Calculated properties

When *CHICO + *O → *CICO + *OH on Ru(0001) is calculated with rev-vdW-DF2 (remark: not checked against measurements), the reaction energy (each species adsorbed separately) is 4.20 eV. We ran LAK on r²SCAN geometries on an O atom (bonded to 3 In; 2.63 Å from the defect) at an O vacancy holding one H (charge -1; as H on metal; the missing O was bonded to 2 In and 1 Zn; nearest metals Zn at 1.7 Å, In at 1.7 Å, In at 2.3 Å, Zn at 3.2 Å and In at 3.3 Å) in low-density amorphous structure of InGaZnO4 at 5.53 grams per cubic centimetre (remark: such values missed their lab check; a learned potential made the glass; metals trap two of the electrons, and in HSE06 such forms are almost never as stable as charge +1; the sign means little, as η is near 1) and found that its quadrupole coupling C_Q of ¹⁷O is 3.19 MHz. When a substitutional Pt atom (Pt_C) in C [Fd-3m, no. 227] (charge state -1, 3 unpaired electrons, free-carrier scattering neglected) is calculated with r²SCAN + T-matrix and Boltzmann transport (remark: this method missed its lab check on dopants that give free carriers; leaves out scattering by the defect's spin or reorientation), the threshold defect concentration (lowering the lattice thermal conductivity at 300 K by 10%) is 1.3e+18 cm⁻³ and the threshold defect concentration (lowering the lattice thermal conductivity at 300 K by 50%) is 1.7e+19 cm⁻³. When the step edge parallel to [001] between (110) terraces of Ta [Im-3m, no. 229] (non-reconstructed (320) vicinal slab, 1 ML step height, 11.6 Å terrace width) is calculated with GGA-PBEsol, the lowering of the step energy by relaxation (per period) is 256 meV, the number of missing neighbours per period (within 3.41 Å, beyond the terraces') is 2, the step period is 3.28 Å and the step height is 2.32 Å.